r2SCAN run on Sr3ScIrO6 (R-3c, No. 167) finished: elastic stiffness C11 = 207 GPa, elastic stiffness C12 = 82.9 GPa, elastic stiffness C13 = 70.8 GPa, elastic stiffness C33 = 269 GPa, elastic stiffness C44 = 64.9 GPa, elastic stiffness C14 = 10.7 GPa
r²SCAN+U+rVV10 run on Al2TiCl8 (P21/c, No. 14) finished: elastic stiffness C44 = 5.3 GPa, elastic stiffness C55 = 8.0 GPa, elastic stiffness C66 = 8.5 GPa, elastic stiffness C15 = 2.0 GPa, elastic stiffness C25 = 1.7 GPa, elastic stiffness C35 = -0.9 GPa
r2SCAN run on Pd2ZnIn2 (P-3m1, No. 164) finished: elastic stiffness C11 = 154 GPa, elastic stiffness C12 = 93.0 GPa, elastic stiffness C13 = 79.9 GPa, elastic stiffness C33 = 198 GPa, elastic stiffness C44 = 50.0 GPa, elastic stiffness C14 = -7.9 GPa
r2SCAN run on alpha-aluminium oxyhydroxide finished: elastic stiffness C11 = 343 GPa, elastic stiffness C12 = 95.3 GPa, elastic stiffness C13 = 70.8 GPa, elastic stiffness C22 = 401 GPa, elastic stiffness C23 = 46.0 GPa, elastic stiffness C33 = 256 GPa
r2SCAN run on CaLa2ZrO6 (R-3, No. 148) finished: elastic stiffness C15 = -13.7 GPa
r2SCAN run on Ti2AuGa3 (Imm2) finished: elastic stiffness C44 = 68.2 GPa, elastic stiffness C55 = 51.5 GPa, elastic stiffness C66 = 71.7 GPa
r²SCAN+rVV10 run on Ba2Cu2ZrSe5 (C2/m, No. 12) finished: elastic stiffness C44 = 26.8 GPa, elastic stiffness C55 = 31.4 GPa, elastic stiffness C66 = 38.9 GPa, elastic stiffness C15 = 2.3 GPa, elastic stiffness C25 = 1.0 GPa, elastic stiffness C35 = -1.5 GPa
r2SCAN run on Y3Zr2NbN6 (C2/m, No. 12) finished: elastic stiffness C11 = 416 GPa, elastic stiffness C12 = 112 GPa, elastic stiffness C13 = 129 GPa, elastic stiffness C22 = 417 GPa, elastic stiffness C23 = 130 GPa, elastic stiffness C33 = 421 GPa